Simulation summary

[DFT (PBE)] rhombohedral ordered Mg0.5Cd0.5Te (R3m, rhombohedral), neutral V_{Te} defect (next to 3 Cd and 1 Mg), periodic cell with 28 atoms: mean outward displacement of first-shell atoms from the defect site = -0.130 Å, largest displacement of a host atom = 0.919 Å
[PW91] orthorhombic Mo2Si6W (C222, orthorhombic), neutral V_{W} defect, periodic cell with 36 atoms: theoretical electronic gap between occupied and empty levels = 0.000 eV
[DFT (PBEsol)] tetragonal AgAs2NiSr (I-4m2, tetragonal): incompressibility = 81 GPa
[DFT (PBE)] alpha-CdSO4 (Pmn21), Li substituting for Cd, 1 in 4 (remark: doubtful): net μ_spin per cell = 0.002 μ_B, largest atomic spin magnetic moment = 0.000 μ_B
[HSE06@PBE] monoclinic GaLuO3 (C2/m, monoclinic), neutral V_{O} defect (site 2 of 3), periodic cell with 30 atoms: theoretical maximum gap around the Fermi energy = 3.247 eV, theoretical electronic gap between occupied and empty levels = 3.247 eV
[r2SCAN meta-GGA] ordered AlSe0.5S0.5, atomically thin sheet: electron affinity (EA) = 3.91 eV
[r2SCAN meta-GGA] rhombohedral ordered Ga1.5Al0.5O3 (R3, rhombohedral), neutral V_{O} defect (site 1 of 2), 40-atom host supercell, chemical potentials taken from the elemental phases: E_form = 5.35 eV
[vdW-DF-cx] tetradymite-type Bi2Se2Te, neutral Li_{i} defect, 35-atom host supercell, chemical potentials taken from the elemental phases (remark: doubtful: it includes the strain energy of another functional's geometry): E_form = -1.06 eV
[DFT (PBEsol)] orthorhombic Co5Ir(010) (Cmmm, orthorhombic), 21.0 Å thick: work function φ = 4.74 eV
[DFT (PBE)] trigonal AlKMo2O8(10-10) (P-3m1, trigonal), 4.9 Å thick: electron affinity (EA) = 5.86 eV
[DFT (PBE)] fcc Ag: density of states within about 0.4 eV of the Fermi energy = 0.301 states/eV per atom, free-carrier plasma energy averaged over all directions = 8.988 eV, ρ0λ averaged over transport directions = 8.667 10⁻¹⁶ Ω m²; vs experimental value: plasma energy 9.17 eV (Drude fit to measured dielectric function)
[SevenNet-l3i5 (machine-learned potential)] Ga4AlAs4Sb (Cm): heat of formation = -0.32 eV/atom